DFT results

Formula  Space group  Theory  Distance to the next valence band [eV]
BaRe2O8  P-3m1  r²SCAN+rVV10  0.00